Calculations on PtCo5Pd2 (space group #156) with r²SCAN yield a density of states within about 0.2 eV of the Fermi level of 0.780 states/eV per atom, a spin polarisation near the Fermi level of -57.28 % and a largest spin moment on one atom of 2.042 μB. Calculations on Sn2S2SeTe (space group #156) (-2% biaxial strain in the (0001) plane) with PBE+D3(BJ) yield a density of states within about 0.2 eV of the Fermi level of 0.262 states/eV per atom, an energy relative to the unstrained cell of 7.420 meV/atom and a mean in-plane stress, positive in tension of -2.431 GPa. Calculations on TiMo3C4 (space group P3m1) with WC yield a density of states within about 0.2 eV of the Fermi level of 0.485 states/eV per atom. With PBE+rVV10L, we obtain for WTiCGe (space group #160) (on the lattice of WTiCSi) a density of states within about 0.2 eV of the Fermi level of 0.633 states/eV per atom and a mean Fermi velocity of 4.399 10⁵ m/s. With vdW-DF, we obtain for TiNbRu4Al2 (space group #123) (-2% biaxial strain in the (001) plane) a density of states within about 0.2 eV of the Fermi level of 0.600 states/eV per atom, an energy relative to the unstrained cell of 13.53 meV/atom and a mean in-plane stress, positive in tension of -7.607 GPa. Calculations on Ge7C (space group #215) (-1.5% biaxial strain in the (001) plane) with GFN1-xTB (tight binding) yield a density of states within about 0.2 eV of the Fermi level of 0.097 states/eV per atom, an energy relative to the unstrained cell of 3.913 meV/atom and a mean in-plane stress, positive in tension of -1.981 GPa. Calculations on Ti2HfCN2 (space group #44) (+0.5% uniaxial strain along [100]) with PBE yield a density of states within about 0.2 eV of the Fermi level of 0.361 states/eV per atom. Calculations on InSe (space group #194) with PBE+rVV10L yield a density of states within about 0.2 eV of the Fermi level of 0.355 states/eV per atom. Calculations on AgAu2Sn (space group Pmm2) (+3.6% uniaxial strain along [010], other dimensions held) with r2SCAN+rVV10 yield a density of states within about 0.2 eV of the Fermi level of 0.288 states/eV per atom. Calculations on a two-dimensional structure of WPt2Se6 (on the lattice of WPt2S6) with PBEsol (remark: doubtful: the average over energy may be far from the value at the Fermi level itself, and can even change the other way) yield a density of states within about 0.2 eV of the Fermi level of 0.646 states/eV per atom. Calculations on AuGa3 (space group P63/mmc) with rVV10 (remark: doubtful) yield a density of states within about 0.2 eV of the Fermi level of 0.335 states/eV per atom. Calculations on NbWS4 (space group #187) with vdW-DF-cx yield a density of states within about 0.2 eV of the Fermi level of 0.431 states/eV per atom. With r²SCAN, we obtain for TiMoSi (space group #189) a density of states within about 0.2 eV of the Fermi level of 0.841 states/eV per atom. With PBEsol, we obtain for BaSrPd4Sb4 (space group C2/m) (on the lattice of BaSrPd4As4) a density of states within about 0.2 eV of the Fermi level of 0.375 states/eV per atom. With PBE, we obtain for HgMg2Se3 (space group #164) (remark: doubtful) a density of states within about 0.2 eV of the Fermi level of 0.070 states/eV per atom. With LDA, we obtain for Laves phase CsBi2 (on the lattice of RbBi2) (remark: doubtful: the k-mesh, or the interpolation on it, may be too coarse) a density of states within about 0.2 eV of the Fermi level of 0.716 states/eV per atom. Calculations on VGeSi (space group F222) with LDA yield a density of states within about 0.2 eV of the Fermi level of 0.590 states/eV per atom. With PBEsol, we obtain for HfTiIr2Si4 (space group #6) a density of states within about 0.2 eV of the Fermi level of 0.548 states/eV per atom. Calculations on K2WCl6 (space group #225) with LDA yield a density of states within about 0.2 eV of the Fermi level of 1.086 states/eV per atom. Calculations on NaS (space group #221) with PBE yield a density of states within about 0.2 eV of the Fermi level of 0.874 states/eV per atom and a mean Fermi velocity of 5.091 10⁵ m/s. With LAK, we obtain for Ca3Hf3Cd2C2 (space group #115) (+3% biaxial strain in the (001) plane) (remark: doubtful: the average over energy may be far from the value at the Fermi level itself, and can even change the other way) a density of states within about 0.2 eV of the Fermi level of 0.672 states/eV per atom. Calculations on alpha-MnTe (space group #194) (+1% uniaxial strain along [1-100], other dimensions held) with PBE (remark: doubtful) yield a density of states within about 0.2 eV of the Fermi level of 0.154 states/eV per atom. Calculations on LiRhCuBi (space group F-43m) with PBE yield a density of states within about 0.2 eV of the Fermi level of 0.644 states/eV per atom and a mean Fermi velocity of 4.662 10⁵ m/s. With rev-vdW-DF2, we obtain for Pt3Se4S2 (space group R3) (+2% biaxial strain in the (0001) plane, other dimensions held) (remark: doubtful) a density of states within about 0.2 eV of the Fermi level of 0.170 states/eV per atom.